We ran r²SCAN on the (110) surface of MnSn2O5 in Cmcm and found that its work function is 4.68 eV.

When Ca2TiGeO6 in P2_1/c is calculated with r²SCAN, the bulk modulus is 199 GPa.